| Compound | Theory | Separation work [J/m^2] | Shortest interatomic distance across the interface [Å] | Interface dipole potential [eV] |
|---|---|---|---|---|
| C2/m CuNbO3(110) on I41/amd LuVO4(100) | r²SCAN+rVV10 | 1.17 | 2.11 | 0.676 |